Computed values

crystal & functional & remark & result \\
\hline
a-Si0.84Sc0.16O1.35N0.38 & a learned potential & - & ρ_mass 2.630 g/cm^3; atomic density 74.92 atoms/nm³; mean cation co-ordination number 4.22 \\
amorphous Ge32Te56Se12 & r2SCAN+rVV10 & a learned potential made the glass & mass density ρ_m 5.207 g/cm^3; Young's modulus (Y) 20.0 GPa; average atomic coordination 2.67; average bond length 2.618 Å; formation energy 0.0128 eV per atom \\
amorphous Ta50Zr50 oxide & r2SCAN meta-GGA & a learned potential made the glass & total dielectric constant (electronic + ionic) 21.7 \\
a-Ge26Sb35Se39 (at.%) & r2SCAN with HSE06's shift & a learned potential made the glass & refractive index at 1550 nm 4.176 \\
a-SnO2–Al2O3 (83.7 mol% SnO2, 16.3 mol% Al2O3) & r2SCAN+rVV10 & a learned potential made the glass & mass density ρ_m 5.868 g/cm^3; Young's modulus (Y) 135 GPa; mean number of nearest neighbours around a cation 5.56; average bond length 2.010 Å; formation energy -2.09 eV per atom \\
a-Nb2O5–Ta2O5 (65 mol% Nb2O5, 35 mol% Ta2O5) & r2SCAN with HSE06's shift & a learned potential made the glass & theoretical optical band gap E_g from the Tauc plot 4.20 eV \\
a-Y2O3–ZrO2–SiO2 (61.3 mol% Y2O3, 27.4 mol% ZrO2, 11.3 mol% SiO2) & r2SCAN with HSE06's shift & a learned potential made the glass & theoretical optical band gap E_g from the Tauc plot 5.35 eV; refractive index at 633 nm 1.991 \\
amorphous Si75Al25 oxynitride with 75% N & r2SCAN meta-GGA & a learned potential made the glass & total dielectric constant (electronic + ionic) 8.39 \\